* Ti₅Ge₃Se (#193): DFT (LDA) theoretical E_gap 0.00 eV
* HfAlPd6 (P4/mmm): hybrid DFT (HSE06) theoretical E_gap 0.00 eV
* Ti₂Pb₃O₅F₄ (#139), at 16 gigapascals: DFT-PBEsol theoretical E_gap 1.77 eV
* Ga₄AlNP₄ (#1): vdW-DF theoretical E_gap 1.74 eV
* WAg12 (Im-3): HSE03 theoretical E_gap 0.00 eV
* Cd₅FeY (#123): hybrid DFT (HSE06) (remark: not the ground state) theoretical E_gap 0.00 eV
* Nb2Mo5W5 (P2/c), -0.5% biaxial strain in the (001) plane: DFT (r2SCAN) theoretical E_gap 0.00 eV
* TiBaH₄ (#166): hybrid DFT (HSE06) theoretical E_gap 0.00 eV
* HgPbBaO₂Cl₂ (#8), using the BaPbHgO₂Br₂ cell parameters: hybrid DFT (HSE06) theoretical E_gap 4.06 eV
* C₂₄H₁₆S₂ (#4): SCC-DFTB+LJ (tight binding) theoretical E_gap 2.05 eV
* ordered Mg₀.₁₂₅Zn₀.₈₇₅O (#8), under biaxial strain of +1.6% in the (100) plane, other dimensions fixed: HSE06@PBE theoretical E_gap 2.75 eV
* C14H14Cl2N2OZn (P-1), at 3 GPa: HSE06+D3(BJ) theoretical E_gap 2.61 eV
* Ba2LuScAu2Te6 (C2/m): HISS+SOC theoretical E_gap 0.94 eV
* ZrU₂ (#191): HSE03 theoretical E_gap 0.00 eV
* C₁₀H₉BrClNO₂ (#4), at 2 gigapascals: HSE06+D3 theoretical E_gap 4.86 eV
* CsSe₃ (#2): PBE0 theoretical E_gap 2.47 eV